Calculated properties

Within RPBE//rev-vdW-DF2, the ligand-loss step Ru(cyclo[CCHCHCHCH])(ad) → cyclo[CCHCHCHCH](ad) + Ru(ad) on the Al/Ru-terminated (110) facet of RuAl (remark: an adsorbate's ring lies on the surface, and has nearly left its metal; no saddle, and the path may rise further) is found to have a forward barrier on the proposed reaction coordinate, measured from the adsorbed reactant of 1.73 eV.
Within PBEsol on HSE06 geometries, C at a substitutional site neighboring In at a substitutional site in diamond cubic elemental silicon (charge 0, spin 1/2, about Cs symmetry, nucleus: Si with 3 Si at 2.32 to 2.34 Å and 1 In at 2.61 Å, with the most spin, mean of 2 alike) (remark: the cell is far too small for this state) is found to have a spin density integrated over the atom's Voronoi cell of 0.050 electrons.
Within HSE06-D3(BJ)//r²SCAN+rVV10 with a ωB97M-V cluster correction, the etch step (*Ge)(*Si)(*SiH)Ge(OH) + H2O(g) + H2O(g) → (*Si)(*SiH)Ge(OH)2 + *GeH + H2O(g) (H2O breaking the Ge-Ge back bond, with a second H2O as the proton's relay) on H-covered Si0.5Ge0.5(100) surface (2×1, 1 H on each dimer atom) (at the Ge that starts bonded to O at 1.81, Si at 2.40, Si at 2.47 and Ge at 2.45 Å, whose 2.45 Å bond breaks, 1.22 nm² cell) (remark: not checked against measurements; one random arrangement of the alloy) is found to have a simultaneous adsorption energy of both reactant molecules (below zero when bound) of -0.92 eV, a ΔE (separated reactants → separated products) of 0.57 eV, an E(adsorbed products) − E(separated reactants) of 0.11 eV and a desorption energy E_des of the volatile product of 0.46 eV.
the gas-phase dissociative electron attachment e⁻ + VEt3(OH) → VEt2(OH) + C2H5⁻ was studied in ωB97M-V//ωB97X-D3(BJ) (remark: not checked against measurements), where its thermodynamic threshold (T = 0 K) equals 2.16 eV.